Calculated properties

Task: estimate the rVV10 result for Pb4SO3 (space group Pm, #6) (remark: doubtful: the cell and its end members may not have kept one structure).
Answer: excess enthalpy over a mechanical mixture of Pbcm PbO and Pbcm PbS 152.5 meV per atom